Calculated properties

BaSe (100) deposited on RbSmO2 (10-14) / r2SCAN+rVV10 with HSE06 band edges (remark: 4f levels left out) / valence band discontinuity ΔEv (positive if higher in BaSe) 0.739 eV / conduction band discontinuity ΔEc (positive if higher in BaSe) -1.48 eV
Ti (0001) grown on BaF2 (111) / r2SCAN+rVV10 / shortest interatomic distance across the interface 2.13 Å / interfacial dipole shift 3.18 eV
Ti3NbAl2C2 (P3m1), partner: Ru(0001) / r2SCAN+rVV10 / DFT (r2SCAN+rVV10) work of adhesion to the ruthenium (0001) surface 5.62 J m-2 / wetting ratio Wad/2γ with Ru(0001) (r²SCAN+rVV10) 0.871
P-4m2 AlInP2(112) [zincblende (110)] on Imma NiFe2O4(100) [spinel (110)] / r2SCAN+rVV10 with HSE06 band edges / valence band discontinuity ΔEv (positive if higher in AlInP2) 0.446 eV / conduction band discontinuity ΔEc (positive if higher in AlInP2) 0.119 eV
GaP (100) deposited on CuSbS2 (001) / r2SCAN+rVV10 with HSE06 band edges / valence band discontinuity ΔEv (positive if higher in GaP) 0.0853 eV / conduction band discontinuity ΔEc (positive if higher in GaP) 0.658 eV
Li2O (111) deposited on LiO (0001) / r2SCAN+rVV10 with HSE06 band edges / valence band discontinuity ΔEv (positive if higher in Li2O) 0.415 eV / conduction band discontinuity ΔEc (positive if higher in Li2O) 2.72 eV
rhombohedral LaAlO3 (10-14) grown on Si (110) / r2SCAN+rVV10 / W_sep 2.11 J m-2 / shortest interatomic distance across the interface 1.75 Å / interfacial dipole shift -2.57 eV
Pt (111) grown on Ni (111) / r2SCAN+rVV10 / W_sep 4.41 J m-2 / shortest interatomic distance across the interface 2.39 Å / work function difference (Pt minus Ni) 0.812 eV
SiTe2 (0001) grown on CdSnP2 (101) / r2SCAN+rVV10 (remark: this method failed a lab check: work of separation) / W_sep 0.514 J m-2
ThOS (001) deposited on tetragonal BaTiO3 (100), fit 2 / r2SCAN+rVV10 with HSE06 band edges / valence band discontinuity ΔEv (positive if higher in ThOS) 0.965 eV / conduction band discontinuity ΔEc (positive if higher in ThOS) -0.471 eV
P4/mbm RbAlF4(001) on P63mc CdSe(11-20) / r2SCAN+rVV10 with HSE06 band edges / valence band discontinuity ΔEv (positive if higher in RbAlF4) -1.80 eV / conduction band discontinuity ΔEc (positive if higher in RbAlF4) 6.40 eV
P-3m1 La2O2Se(0001) on R-3c Al2O3(01-12), fit 2 / r2SCAN+rVV10 with HSE06 band edges / valence band discontinuity ΔEv (positive if higher in La2O2Se) 1.97 eV / conduction band discontinuity ΔEc (positive if higher in La2O2Se) -2.97 eV
a-Sr0.8Lu0.2O1.1/GaN interface / dielectric-dependent PBE0 (remark: a learned potential made the glass) / theoretical insulator bandgap Eg 4.52 eV
Mg(0001) on Mo2C(110) (ζ-Fe2N structure) / r2SCAN+rVV10 / W_sep 2.85 J m-2 / effective work of adhesion min(W_sep, 2γ_metal) 1.33 J m-2 / θc 0 degrees / equilibrium interfacial distance d0 1.70 Å
Pd on SiGe(001) / r2SCAN with HSE06 band edges / n-type Schottky barrier 0.743 eV / p-type Schottky barrier 0.292 eV
Pt (100) grown on KTaO3 (100) / r2SCAN+rVV10 (remark: this method failed a lab check: work of separation) / W_sep 0.649 J m-2
ZrSe2 on MoTe2 / r2SCAN+rVV10 with HSE06 band edges / conduction band discontinuity ΔEc (positive if higher in ZrSe2) -1.06 eV
MnTe (10-10) grown on CdZnTe2 (001) [zincblende (100)] / r2SCAN+rVV10 / W_sep 0.230 J m-2 / shortest interatomic distance across the interface 2.99 Å / interfacial dipole shift -0.687 eV
hexagonal CuAlO2 (10-10) deposited on WSe2 (0001) / r2SCAN+rVV10 with HSE06 band edges / valence band discontinuity ΔEv (positive if higher in CuAlO2) -0.945 eV / conduction band discontinuity ΔEc (positive if higher in CuAlO2) 1.14 eV
I4/m Ti5Se4(110) on Fm-3m YP(100) / r2SCAN+rVV10 / W_sep 0.793 J m-2 / shortest interatomic distance across the interface 2.69 Å / work function difference (Ti5Se4 minus YP) -0.382 eV
Ta-terminated ε-Fe2N-structured Ta2N (10−11) covered by Cu (001) / r2SCAN+rVV10 / W_sep 4.11 J m-2 / effective work of adhesion min(W_sep, 2γ_metal) 4.04 J m-2 / θc 0 degrees / equilibrium interfacial distance d0 1.12 Å
Mg (0001) grown on LaMg (111) / r2SCAN+rVV10 / W_sep 1.37 J m-2 / shortest interatomic distance across the interface 3.06 Å / work function difference (Mg minus LaMg) 1.36 eV
PdSi (101)/KErS2 (10-14) interface, fit 2 / r2SCAN+rVV10 with HSE06 band edges (remark: this method failed a lab check: a barrier's change between two metals on one substrate; 4f levels left out) / n-type Schottky barrier 1.26 eV / p-type Schottky barrier 1.94 eV
Ge0.53125Si0.46875/Sn0.03125Si0.96875 heterojunction, coherently strained to (001)-oriented Si / HSE06 with spin–orbit coupling / conduction band discontinuity ΔEc (positive if higher in Sn0.03125Si0.96875) -0.199 eV / valence band discontinuity ΔEv (positive if higher in Ge0.53125Si0.46875) 0.412 eV / theoretical energy gap of Ge0.53125Si0.46875 0.758 eV / theoretical energy gap of Sn0.03125Si0.96875 0.971 eV
Pm-3n Nb3Au(111) on P-3m1 Ge2Sb2Te5(0001) / r2SCAN+rVV10 (remark: this method failed a lab check: work of separation) / W_sep 2.72 J m-2
YScO3 (001) grown on tetragonal BaTiO3 (110) / r2SCAN+rVV10 / W_sep 2.82 J m-2 / shortest interatomic distance across the interface 1.97 Å / interfacial dipole shift 0.272 eV
P6/mmm YB2(10-10) on Fm-3m CeO2(111) / r2SCAN+rVV10 with HSE06 band edges (remark: this method failed a lab check: a barrier's change between two metals on one substrate) / n-type Schottky barrier 0.733 eV / p-type Schottky barrier 2.74 eV
Bi2Te3 (0001) deposited on Cs2S3 (110) / r2SCAN+rVV10 with HSE06 band edges / valence band discontinuity ΔEv (positive if higher in Bi2Te3) -0.178 eV / conduction band discontinuity ΔEc (positive if higher in Bi2Te3) -2.33 eV
Pm-3m TiRu(110) on Pnma CaTiO3(100) / r2SCAN+rVV10 with HSE06 band edges (remark: this method failed a lab check: a barrier's change between two metals on one substrate) / n-type Schottky barrier 0.199 eV / p-type Schottky barrier 3.73 eV
I4/mmm Ba3In2O6(001) on F-43m InP(100) / r2SCAN+rVV10 with HSE06 band edges / valence band discontinuity ΔEv (positive if higher in Ba3In2O6) -1.60 eV / conduction band discontinuity ΔEc (positive if higher in Ba3In2O6) -0.870 eV
P63/mmc Ti2GaC(0001) on P63/mmc Hf(0001) / r2SCAN+rVV10 / W_sep 4.28 J m-2 / shortest interatomic distance across the interface 2.94 Å / work function difference (Ti2GaC minus Hf) 0.0225 eV
Pd2B (101)/InGaN2 (010) [wurtzite (10-10)] interface / r2SCAN+rVV10 with HSE06 band edges (remark: this method failed a lab check: a barrier's change between two metals on one substrate) / n-type Schottky barrier 0.111 eV / p-type Schottky barrier 1.48 eV